Computed values

Formula; Symmetry; System; Method; Remark; Result
sublimation 1/2 Zn2(C17H32N3)2(Et)2(s) → ZnC19H37N3(g) (C17H32N3 has SMILES CCN(CC)C(=NC1CCCCC1)[N-]C1CCCCC1); -; molecular crystal, space group P-1; PBE0-D4//rev-vdW-DF2; the same calculation in rev-vdW-DF2 missed its lab check on differences between like compounds; "sublimation energy at 0 K without ZPE 145.6 kJ/mol; solid-to-gas enthalpy change at 298 K 142.3 kJ/mol"
cubic Y2O3; Ia-3; Ge on Y's site next to interstitial H, in its lowest form at each charge; DFT-HSE06; not checked against measurements; "relaxation volume of the defect with charge +2, electron chemical potential at the VBM -6.4 Å³; relaxation volume in charge state +2 with the Fermi level at the conduction band minimum 2.9 Å³; lowest (most negative or least positive) strain derivative of the formation energy among defect orientations, (001) biaxial tension, charge state +2, Fermi level at the valence band maximum 22 meV/%; (dE_f/dε_∥)_max over orientations, (001) biaxial strain, tension positive, q = +2, EF = E_VBM 93 meV/%; minimum ∂E_form/∂ε over orientations, uniaxial tension along [110] with lateral relaxation, charge state +2, Fermi level at Ev -12 meV/%; upper limit over orientations of the formation energy vs. tensile strain slope, uniaxial stress along [110], charge +2, Fermi energy at the valence band edge 47 meV/%"
C₂H₄ on the (100) surface of rhodium; -; -; detailed balance with unit sticking on optB88-vdW//rev-vdW-DF2; the same calculation in rev-vdW-DF2 missed its lab check on binding energies; "common logarithm of the desorption rate coefficient k_des in s⁻¹ at 200 °C 1.7; common logarithm of the desorption rate coefficient k_des in s⁻¹ at 300 °C 4.2; common logarithm of the desorption rate coefficient k_des in s⁻¹ at 400 °C 5.9"
(0001) surface of β-Si₃N₄ with OH and NH coverages of 6.0 and 6.0 nm⁻²; -; "C atom (bonded to 3 H and C; 2.7 Å above the adsorbate-free surface's top heavy atom) of intact adsorbed GaEt3, areal coverage of 0.67 per square nanometer"; r2SCAN on r2SCAN+rVV10 geometries; the surface is metastable, as it has a lower form; "ground-state q_Bader(C) 0.00 e; C Bader charge (core-hole state, incl. hole charge) -1.08 e; increase in the adsorbate's Bader electron population with the core hole (an overestimate of the charge transfer) 0.05"
2H-WSe2 (P63/mmc) with Sb on 6.25% of the Se sites (2.0×10²¹ cm⁻³); -; bulk layered crystal, periodic array of neutral dopants, at the undoped r2SCAN+rVV10 lattice, no spin-orbit coupling; LAK on r2SCAN+rVV10 geometries; not checked against measurements; "dopant-induced shift of the lowest split conduction-band-edge level in the minority spin channel 0.042 eV; weight of the conduction band minimum (CBM) state in its lowest split level, minority spin 82 %; ΔE on doping, 2nd-lowest split CBM level (minority spin) 0.179 eV; spectral weight of the second-lowest minority-spin level derived from the conduction-band edge 8 %"
fluorinated monoclinic HfO2(-111), with 18.3 F per nm²; -; N atom (bonded to N and C, and to Hf of the surface) of intact adsorbed benzotriazole, coverage 0.76 per nm²; r2SCAN+rVV10; "the surface is metastable, as it has a lower form; a bond of the surface opens"; "bonded N–N distance 1.30 Å; nitrogen–carbon bond length 1.36 Å; nitrogen–hafnium bond distance to the surface 2.31 Å; perpendicular height above the outermost heavy atom of the adsorbate-free substrate -0.1 Å"
zircon-type HfO₄Si; -; Fe replacing Hf (Fe_Hf), global-minimum configuration found for each charge state; DFT-r2SCAN; "the spin is unsure; the supercell may bias an open shell's anisotropy; not checked against measurements"; "algebraically smallest eigenvalue of Pij, the elastic dipole tensor, in the 0 charge state (positive if the crystal expands) -4.8 eV; P2 (q = 0), elastic dipole tensor eigenvalue with P1 ≤ P2 ≤ P3 (positive for expansion) -4.8 eV; maximum eigenvalue of the elastic dipole tensor Pij for q = 0 (positive = expansive) -1.1 eV"
low-cristobalite SiO₂(101) carrying 4.9 single silanol (≡Si–OH) sites per nm²; -; etch step (*O)3Si(SH) + H2O(g) → (*O)2Si(OH)(SH) + *OH (H2O breaking the Si-O back bond), A_cell = 1.63 nm²; r2SCAN+rVV10; this method missed its lab check on barriers; energy barrier from the adsorbed reactants to the transition state 1.94 eV
4H-CSi; P6₃mc, no. 186; defect pair of Sc replacing Si and vanadium replacing Si, 4H polytype, charge -1, spin 1/2, on the quasi-cubic site of Si and the quasi-cubic site of Si, about C1 symmetry, nucleus: Sc with 4 C at 2.10 to 2.14 Å, part of the defect, 3.09 Å from the atom with the most spin; PBEsol on HSE06 geometries; -; local spin population from Voronoi analysis -0.001 electrons
Al₇BN₈; Cm, no. 8; Ba replacing Al (Ba_Al), ordered compound, not a random alloy, Wyckoff site 4b, 4 × N at d_avg = 1.90 Å; DFT-HSE06; -; "nearest-neighbor Ba-N distance (charge state -1) 2.37 Å; off-center displacement of Ba (charge state -1) 0.15 Å"
hydroxylated α-Al₂O₃(1-102) substrate with 4.1 × 10¹⁴ terminal and 4.1 × 10¹⁴ bridging OH groups per cm²; -; "C atom (bonded to H and 2 C; 3.2 Å above the adsorbate-free surface's top heavy atom) of intact adsorbed pyridine, areal coverage of 0.82 per square nanometer"; r2SCAN on r2SCAN+rVV10 geometries; -; "ground-state q_Bader(C) -0.04 e; C Bader charge (core-hole state, incl. hole charge) -1.23 e; increase in the adsorbate's Bader electron population with the core hole (an overestimate of the charge transfer) 0.15"
Ga-Zn-O in the amorphous phase (Ga:Zn at. ratio 1:2); -; Zn atom (bonded to 4 O at 1.93 to 2.04 Å), defect-free quenched configuration #5; r2SCAN with semicore states; "such values missed their lab check; a learned potential made the glass; the sign means little, as η is near 1"; ⁶⁷Zn quadrupole coupling C_Q (eQV_zz/h) 14.8 MHz
AlN; -; Li–H defect pair (Li_Al–Hᵢ), charge +1, spin 1, about Cs symmetry, nucleus: H with 1 N at 1.02 Å and 1 Li at 1.91 Å, part of the defect, 2.75 Å from the atom with the most spin; DD-PBE0 on HSE06 geometries; the ground state is unsure; "A_iso(¹H) 1.40 MHz; ¹H dipolar hyperfine coupling T (A∥ = a_iso + 2T) 1.63 MHz; local spin population from Voronoi analysis 0.009 electrons"
vapor-phase conversion of NbF₅ and Ga(CH₃)₃ into Nb(CH₃)F₄ and Ga(CH₃)₂F by exchange of ligands; -; -; ωB97X-D3(BJ); -; "newly formed Nb–C bond distance in product 1 2.12 Å; Mayer bond order of the first product's new niobium–carbon bond 1.11; Nb Hirshfeld charge (first product) 1.06 e; d(Ga–F) of the new bond in the second product 1.78 Å; Ga–F Mayer bond order in the second product (new bond) 0.93; Hirshfeld charge on Ga in the second product 0.59 e"
interstitial H in non-crystalline In-Sn oxide of metal ratio In:Sn = 1:1; -; site-averaged; HISS; "a learned potential made the glass; not checked against measurements; leaves out levels buried in the valence band, so may be too shallow; some of its traps are shallow in r2SCAN, and may ionise in a larger cell"; occupied KS defect state energy referenced to the conduction-band minimum in the -1 charge state, as OH beside two trapped electrons -1.11 eV
a 5-atom Pd cluster on monolayer 1T-SnS2; -; -; r2SCAN+rVV10; "this method missed its lab check; reactions weren't searched for, so a lower one may exist"; relative energy of the surface-bond-cleaving geometry versus the lowest-lying intact geometry -1.72 eV